Computed values

[r²SCAN with semicore states] low-density non-crystalline InGaZnO4 (mass density 5.53 g/cm³), O atom (bonded to 3 In and 1 Zn at 2.04 to 2.55 Å), defect-free, quenched sample 8 (remark: such values missed their lab check; a learned potential made the glass): oxygen-17 quadrupolar coupling C_Q = 2.63 MHz